r2SCAN+rVV10 predicts that acetylacetone (enol) adsorbed on amorphous HfO2 with 6.7 F per nm² (coverage 0.84 per nm², intact) (remark: one small patch, and a learned potential made the glass; the surface is metastable, as it has a lower form) has a Bader net charge on the adsorbed molecule or its fragments of 0.06 e and a vacuum-level change caused by the adsorbate of -1.18 eV.
r2SCAN+rVV10 predicts that atomic F adsorbed on Mo(110), with half a layer of O in threefold hollows (2×1) (θ = 0.89 nm⁻²) has a Bader net charge on the adsorbed molecule or its fragments of -0.71 e, an adsorbate-induced work function change of 0.15 eV and a size of the Hirshfeld-partitioned spin moment on the adsorbed species of 0.00 μ_B.
r2SCAN+rVV10 predicts that MoO2Cl2 adsorbed on AlN(0001) with NH2 on 3/4 of the top Al atoms and NH3 on the remaining 1/4 (molecular adsorbate, areal density 1.00 nm⁻²) (remark: the slab has an unscreened polarization field) has a Bader net charge on the adsorbed molecule or its fragments of -0.21 e and a vacuum-level change caused by the adsorbate of 1.50 eV.
r2SCAN+rVV10 predicts that ClF3 adsorbed on TiN(111) terminated by a complete O layer on the sites of the next N layer (molecular adsorbate, areal density 1.08 nm⁻²) (remark: an idealized termination; at best metastable, as a reacted form is lower in r2SCAN+rVV10) has a Bader net charge on the adsorbed molecule or its fragments of -0.07 e and an adsorbate-induced work function change of 0.49 eV.
r2SCAN+rVV10 predicts that Hf(NMe2)4 adsorbed on bare cubic TaN(100), distorted (coverage 0.65 per nm², intact) (remark: the thin slab distorts; the surface is metastable, as it has a lower form) has a Bader net charge on the adsorbed molecule or its fragments of -0.19 e and an adsorbate-induced work function change of -0.89 eV.
r2SCAN+rVV10 predicts that SiHMe(OEt)2 adsorbed on hydroxylated α-Al2O3(0001), with 15.3 bridging OH per nm² (molecular adsorbate, areal density 0.73 nm⁻²) has a Bader net charge on the adsorbed molecule or its fragments of 0.01 e and a vacuum-level change caused by the adsorbate of 0.19 eV.
rev-vdW-DF2 predicts that CO2 on Ru(10-15) with 8.9 preadsorbed O atoms per nm² (periodic surface cell of 1.35 square nanometres) (remark: the search may have missed a lower arrangement of the layer) has a net adsorbate charge (Bader partitioning of the electron density) of 0.01 e, a change in work function due to adsorption of -0.21 eV and a wavenumber of the stiffest harmonic adsorbate mode of 2326 cm⁻¹.
rev-vdW-DF2 predicts that Al(CH3)Br adsorbed on Al-terminated Al3Ti(110) has a net adsorbate charge (Bader partitioning of the electron density) of -0.53 e, a work-function difference between the surface with and without the adsorbate, one adsorbate per 1.4 nm² of 0.14 eV and a wavenumber of the stiffest harmonic adsorbate mode of 3005 cm⁻¹.
r2SCAN+rVV10 predicts that CF2 on fluorinated monoclinic ZrO2(-111) with 18.0 F/nm² (molecular adsorbate, areal density 0.75 nm⁻²) (remark: the surface is metastable, as it has a lower form) has a Bader net charge on the adsorbed molecule or its fragments of 0.09 e and a vacuum-level change caused by the adsorbate of -0.35 eV.
r2SCAN+rVV10 predicts that InEt3 adsorbed on α-cristobalite SiO2(101) with 4.9 single silanols per nm² (molecular adsorbate, areal density 0.61 nm⁻²) has a Bader net charge on the adsorbed molecule or its fragments of 0.01 e and a vacuum-level change caused by the adsorbate of -0.02 eV.
r2SCAN+rVV10 predicts that PH3 adsorbate on bixbyite Y2O3(111) bearing 3.1 bridging F per nm² from fluorination (molecular adsorbate, areal density 0.52 nm⁻²) has a Bader net charge on the adsorbed molecule or its fragments of 0.03 e and a vacuum-level change caused by the adsorbate of -0.18 eV.
r2SCAN+rVV10 gives Mo(CO)6(ads) on Si0.5Ge0.5(100)-(2×1)-H, with two H per dimer, one on each atom (molecular adsorbate, areal density 0.82 nm⁻²) (remark: one random arrangement of the alloy) a Bader net charge on the adsorbed molecule or its fragments of -0.05 e and a vacuum-level change caused by the adsorbate of 0.00 eV.